First-principles data

Calculations on rhombohedral Sc₂MgSiO₆ (R3̄) with r²SCAN+D3(BJ) (remark: without LO-TO splitting) yield a highest optical phonon frequency at Γ of 775 cm-1.

Calculations on rhombohedral ZnCuIrLa (R3m) (in the SrIrCuZn lattice) with PBEsol+U yield a near-Fermi-level density of states (DOS, window half-width ≈ 0.2 eV) of 0.507 states/eV per atom and a mean Fermi velocity ⟨vF⟩ of 4.220 10⁵ m/s.

Calculations on tetragonal Al₅NiHf (P4/mmm) with DFT-HSE06 yield a near-Fermi-level density of states (DOS, window half-width ≈ 0.2 eV) of 0.229 states/eV per atom.

With SevenNet-l3i5 (machine-learned potential), we obtain for Ru3As10P2 (P-1) a formation enthalpy of -0.25 eV atom⁻¹.

Calculations on trigonal Pt₂LaSrSb₂ (P3̄m1) with SevenNet-l3i5 (machine-learned potential) yield an isotropic shear modulus μ (Hill approximation) of 20.33 GPa, a Young's modulus (Voigt–Reuss–Hill average) of 55.77 GPa, a c11 of 137.3 GPa, a c12 of 101.0 GPa, a c13 of 47.19 GPa and a c33 of 68.63 GPa.

With r²SCAN+D3(BJ), we obtain for trigonal Zr₃S₂Se₄ (P3̄m1) (under biaxial strain of +2% in the (0001) plane) an energy difference ΔE with respect to the unstrained lattice of 8.743 meV/atom and an average in-plane stress (σxx + σyy)/2 (tensile > 0) of 2.758 GPa.

With DFT-HSE06, we obtain for rhombohedral AlBN₂ (R3m) (under 1.5 GPa pressure) a calculated direct gap Eg,dir of 5.212 eV.

Calculations on cubic GaCu₂Zr (Fm3̄m) with DFT-PBEsol yield a lowest zone-center optical phonon frequency (negative if imaginary) of 140.0 cm-1.

Calculations on monoclinic CdBeSe₂ (Cm) (under biaxial strain of -1.5% in the (010) plane) with DFT-r2SCAN yield a volume per atom of 21.9 Å³/atom.

With DFT-r2SCAN, we obtain for rhombohedral CuK₃C₄N₄ (R3c) an εs of 5.9.

Calculations on tetragonal Mn₄Ce₄SiGe₃ (I4mm) with DFT-HSE06 yield a volume per atom of 18.8 Å³/atom.

With PBE0, we obtain for rhombohedral Au₆Rb₂SiGe (R3m) (remark: doubtful) a calculated band gap Eg of 0.92 eV.

With DFT (LDA), we obtain for monoclinic NaK₃Cs₂H₄F₂ (C2) a calculated band gap Eg of 2.78 eV.

With DFT-PBEsol, we obtain for tetragonal In₂CuSrGe (I4mm) a near-Fermi-level density of states (DOS, window half-width ≈ 0.2 eV) of 0.260 states/eV per atom, an isotropic shear modulus μ (Hill approximation) of 34.55 GPa, a Young's modulus (Voigt–Reuss–Hill average) of 86.91 GPa, a c11 of 93.37 GPa, a c12 of 42.04 GPa and a c13 of 38.33 GPa.

Calculations on trigonal tantalum hemicarbide (P3̄1m) with DFT-HSE06 (remark: without LO-TO splitting) yield a highest optical phonon frequency at Γ of 702 cm-1.

Calculations on rhombohedral NiMo₃Ta₂ (R3̄m) with DFT-r2SCAN yield a volumetric mass density of 12.40 g/cm³, an avg. NN distance rNN of 2.686 Å, a lattice parameter a of 5.059 Å, a cell length c of 12.84 Å and an average distance from the Mo site to its 6 nearest neighbors of 2.550 Å.

Calculations on cubic VHfF₆ (Fm3̄m) with DFT-r2SCAN yield a largest local magnetic moment (spin contribution) of 2.416 μ_B.

Calculations on tetragonal platinum(II) sulfide (P4₂/m) (under biaxial strain of -0.75% in the (001) plane) with DFT-HSE06 yield a lattice parameter a of 6.383 Å, a cell length c of 6.639 Å, a volumetric mass density of 11.15 g/cm³, an avg. NN distance rNN of 2.314 Å, a shortest S nearest-neighbour distance of 2.303 Å and a maximum distance from S to its first-shell neighbors of 2.341 Å. Experimentally, unstrained PtS (P42/mmc) has a density of 10.04 g/cm³ (298 K).

With DFT-r2SCAN, we obtain for trigonal Mg₃Cd₃S₄Te₂ (P3m1) a hole effective mass mh* harmonically averaged over directions of 0.514 m₀.

With DFT-HSE06, we obtain for orthorhombic Sn₂Pb₂Se₃Te (Pmmm) a calculated band gap Eg of 0.00 eV.

Calculations on tetragonal PtRhMo₂ (P4/mmm) with DFT-PBEsol (remark: without LO-TO splitting) yield a highest optical phonon frequency at Γ of 211 cm-1.

With DFT-HSE06, we obtain for Zn4SSe3 (Cm) a calculated band gap Eg of 2.56 eV.

With DFT-HSE06, we obtain for tetragonal InBa₂O₃F (P4/nmm) a volumetric mass density of 6.245 g/cm³, an avg. NN distance rNN of 2.338 Å, a lattice parameter a of 4.172 Å, a cell length c of 13.95 Å and an average distance from the In site to its 5 nearest neighbors of 2.114 Å.

Calculations on triclinic Mo₈W₂NbTa (P1̄) (under biaxial strain of -1.2% in the (100) plane) with r²SCAN+SOC yield a near-Fermi-level density of states (DOS, window half-width ≈ 0.4 eV) of 0.471 states/eV per atom.

With DFT-PBEsol, we obtain for orthorhombic Zn₂AuSrSi (Fmm2) an average distance from Si to its 4 nearest neighbors of 2.503 Å.

Calculations on rhombohedral Ga₆InP₇ (R3m) (under 6 GPa pressure) with DFT-r2SCAN yield a relative volume variation of -6.059 %.

With DFT (LDA), we obtain for monoclinic TiSrF₅ (C2/c) a net magnetic moment μ of 0.14 μB/atom.

With MACE-MPA-0 (machine-learned potential), we obtain for orthorhombic CdLa (Cmcm) a formation enthalpy of -0.29 eV atom⁻¹.

Calculations on rhombohedral Sr₂BaI₆ (R3̄m) with rVV10 yield a bulk modulus B of 14 GPa.

Calculations on orthorhombic Mg₃SSe₂ (Immm) (under 5 GPa pressure) with DFT-PBEsol (remark: without LO-TO splitting) yield a highest optical phonon frequency at Γ of 292 cm-1.

Calculations on rhombohedral VSiC₂ (R3m) with DFT-PBEsol yield a Debye temperature ΘD from the average sound velocity of 735.9 K.

Calculations on tetragonal Cr₂LaGe₂C (P4/mmm) with rev-vdW-DF2 yield a net magnetic moment μ of 0.42 μB/atom.